Simulation summary

skutterudite EuPt4Ge12 by DFT-r2SCAN -> density 9.23 g/cm³, energy above competing phases 24 meV/atom, cohesive energy 4.57 eV/atom, states at Fermi level 0.54 per eV per atom
WMo3C2 (Pc) by DFT-r2SCAN -> density 11.05 g/cm³, energy above competing phases 20 meV/atom, cohesive energy 6.79 eV/atom, states at Fermi level 0.52 per eV per atom
CsPd4Ge2Si (P4/mmm) by DFT-r2SCAN -> density 7.11 g/cm³, energy above competing phases 126 meV/atom, cohesive energy 4.11 eV/atom, states at Fermi level 0.49 per eV per atom
CuHgZnAlTe4 (Pc) by r²SCAN+rVV10 -> density 6.20 g/cm³, energy above competing phases 4 meV/atom, cohesive energy 2.91 eV/atom
NbIr (P4/mmm) by DFT-r2SCAN -> density 14.95 g/cm³, energy above competing phases -1 meV/atom, cohesive energy 7.37 eV/atom, states at Fermi level 0.75 per eV per atom [expt.: density 15.2 g/cm³ (L1_0)]
TiO (Pm-3m) by DFT-r2SCAN -> density 4.76 g/cm³, cohesive energy 6.42 eV/atom, states at Fermi level 0.569 per eV per atom [expt.: TiO (cubic, Fm-3m): density 4.93 g/cm³, cohesive energy 6.42 eV per atom (atomization enthalpy at 298 K, thermochemical cycle)]
AgBi4Te3 (R-3m) by r²SCAN+D4 -> density 8.54 g/cm³, states at Fermi level 0.33 per eV per atom
Na8Al6HSi6O26Br (P1) by DFT-r2SCAN -> density 2.40 g/cm³, energy above competing phases 18 meV/atom, cohesive energy 5.59 eV/atom
Ca3PI3 (I4_132) by DFT-r2SCAN -> density 3.72 g/cm³, energy above competing phases -17 meV/atom, cohesive energy 3.67 eV/atom
Ti4N5 (P-1) by DFT-r2SCAN -> density 4.69 g/cm³, cohesive energy 6.45 eV/atom, states at Fermi level 0.216 per eV per atom
Tl2Ti5O11 (C2/m) by r²SCAN+U+rVV10 -> density 5.99 g/cm³, energy above competing phases 19 meV/atom
TiF2 (Pnma) by DFT-r2SCAN -> density 3.41 g/cm³, energy above competing phases 180 meV/atom, cohesive energy 5.23 eV/atom [expt.: TiF2 (phase not stated): density 3.79 g/cm³ (powder, 298 K)]